Computed values

r2SCAN meta-GGA run on Na3La2YS6 (C2/m) finished: formation energy = -2.1 eV/atom